First-principles data

Within PBEsol ΔSCF on r²SCAN+rVV10 geometries, a C atom (bonded to 3 H and C; one of 2 alike) of intact adsorbed iPrOH on clean (-111)-oriented monoclinic HfO2 surface (coverage 0.76 per nm²) (remark: not checked against measurements) is found to have a C 1s BE shift relative to C bonded to 3 H and C in isolated gas-phase IPA, 2-atom average of -0.34 eV. The complex formed by Si-site Zr and the O self-interstitial in alpha-quartz silicon dioxide (P3_221) (charge -1, spin 1/2, about C1 symmetry, nucleus: O with 1 Si at 1.79 Å, 1 O at 2.04 Å and 1 Zr at 2.06 Å, part of the defect and with the most spin) was studied in DD-PBE0 on HSE06 geometries, where its isotropic ¹⁷O hyperfine constant A_iso equals -40.9 MHz, its A_dip(¹⁷O) (A∥ = A_iso + 2A_dip) equals -103 MHz, its ¹⁷O quadrupolar coupling constant C_Q equals -9.34 MHz and its site spin magnetisation (Voronoi-cell integration) equals 0.618 electrons.